Calculated properties

compound & space group & system & functional & remark & result \\
\hline
α-MnMoO$_{4}$ & - & Ga on the Mn site (Ga$_\text{Mn}$) (site 2 of 2), 1 out of 4 & DFT (PBEsol) & not the ground state & calculated energy gap between occupied and unoccupied states 0.000 eV \\
SnGe$_{5}$ & #4 & Sb on the Ge site (Sb$_\text{Ge}$) (site 5 of 5), 1 out of 20 & DFT (LDA) & - & calculated energy gap between occupied and unoccupied states 0.000 eV \\
zinc-blende GaAs & F-43m & W substituting for Ga, 1 in 16 & DFT (PBEsol) & - & calculated energy gap between occupied and unoccupied states 0.000 eV \\
GaAlS$_{3}$ & #155 & Sb on the S site (Sb$_\text{S}$) (site 1 of 2), 1 out of 24 & AM05 & - & calculated energy gap between occupied and unoccupied states 0.045 eV \\
stannite Cu$_{2}$CdSnSe$_{4}$ & #121 & Ge on the Sn site (Ge$_\text{Sn}$), 1 out of 4 & hybrid DFT (HSE06) & - & calculated energy gap between occupied and unoccupied states 0.665 eV \\
K2NaGaI4 & P2/m & neutral Ga-on-I antisite (next to 2 Ga, 3 K and 1 Na), 32-atom cell & DSH & - & calculated energy gap between occupied and unoccupied states 1.665 eV; total magnetization of the cell 2 μB; maximum local spin moment 0.470 μB \\
Fe$_{3}$Al$_{2}$Si$_{3}$ & #2 & Co on the Al site (Co$_\text{Al}$) (15-fold site), 1 out of 8 & DFT (r2SCAN) & - & calculated energy gap between occupied and unoccupied states 0.000 eV \\
ordered NbAs$_{0.5}$P$_{0.5}$ & #5 & Sb on the P site (Sb$_\text{P}$) (site 2 of 2), 1 out of 9 & HISS+SOC & doubtful: the cell isn't fully relaxed & calculated energy gap between occupied and unoccupied states 0.000 eV \\
α-SnS & - & Nb on the Sn site (Nb$_\text{Sn}$), 1 out of 16 & DFT (r2SCAN) & - & calculated energy gap between occupied and unoccupied states 0.156 eV \\
Cd2HgZn2Te5 & Cm & Al substituting for Cd (site 1 of 2), 1 in 6 & DFT (r2SCAN) & - & calculated energy gap between occupied and unoccupied states 0.000 eV \\
SnGe$_{2}$SSe$_{2}$ & #1 & neutral antisite S on the Se sublattice (S$_\text{Se}$) (site 4 of 4), supercell of 36 atoms & hybrid DFT (HSE06) & doubtful: the k-points may have missed a band edge, or a crossing of bands & calculated energy gap between occupied and unoccupied states 0.177 eV \\
BaOsCoO$_{6}$ & #149 & neutral Ba self-interstitial (Ba$_\text{i}$), supercell of 27 atoms & r2SCAN+rVV10 & - & calculated energy gap between occupied and unoccupied states 0.000 eV \\
In$_{2}$Al$_{5}$GeSb$_{6}$ & #1 & far configuration & vdW-DF2 & - & calculated energy gap between occupied and unoccupied states 0.000 eV \\
C & #166 & - & hybrid DFT (HSE06) & - & calculated energy gap between occupied and unoccupied states 0.000 eV \\
WMo$_{3}$S$_{6}$Se$_{2}$ & #44 & neutral interstitial H (H$_\text{i}$), supercell of 24 atoms & HSE06+D3(BJ) & - & calculated energy gap between occupied and unoccupied states 0.000 eV \\
Ga$_{9}$NAs$_{8}$ & #157 & - & optPBE-vdW & - & calculated energy gap between occupied and unoccupied states 0.000 eV \\
ordered Sn$_{0.3125}$Ge$_{0.3125}$Si$_{0.375}$ & #1 & neutral antisite Sn on the Ge sublattice (Sn$_\text{Ge}$) (site 1 of 5), supercell of 32 atoms & sX-LDA & - & calculated energy gap between occupied and unoccupied states 0.000 eV \\
Ni3V2O8 & Cmce & Au substituting for Ni (site 2 of 2), 1 in 6 & DFT (PBEsol) & doubtful: the moment doesn't fit the electron count, so bands are partly filled on this k-mesh & calculated energy gap between occupied and unoccupied states 0.000 eV \\
BaSi$_{2}$ & #212 & Re on the Si site (Re$_\text{Si}$), 1 out of 16 & DFT (PBEsol) & doubtful: the moment doesn't fit the electron count, so bands are partly filled on this k-mesh & calculated energy gap between occupied and unoccupied states 0.000 eV \\
TeAsI & #12 & Se on the As site (Se$_\text{As}$), 1 out of 12 & HSE06+D3(BJ) & - & calculated energy gap between occupied and unoccupied states 0.000 eV \\
chalcopyrite CuInSe$_{2}$ & #122 & Co on the In site (Co$_\text{In}$), 1 out of 10 & DFT (PBEsol) & - & calculated energy gap between occupied and unoccupied states 0.000 eV \\
CuAsSe$_{2}$ & #62 & neutral antisite Cu on the As sublattice (Cu$_\text{As}$), supercell of 32 atoms & r2SCAN+D3(BJ) & - & calculated energy gap between occupied and unoccupied states 0.000 eV \\
fischesserite Ag$_{3}$AuSe$_{2}$ & - & - & DFT (LDA) & - & calculated energy gap between occupied and unoccupied states 0.000 eV \\
chalcopyrite AgInTe$_{2}$ & - & Mo on the Ag site (Mo$_\text{Ag}$), 25% Mo doping & hybrid DFT (HSE06) & doubtful: the moment doesn't fit the electron count, so bands are partly filled on this k-mesh & calculated energy gap between occupied and unoccupied states 0.000 eV; total magnetization of the cell 1.75 μB; maximum local spin moment 1.390 μB \\